Calculated properties

Cs2K4HgS3 (R3m) was studied in PBE with spin-orbit coupling, where its electronic band gap at the PBE level with spin-orbit coupling (SOC) equals 1.04 eV.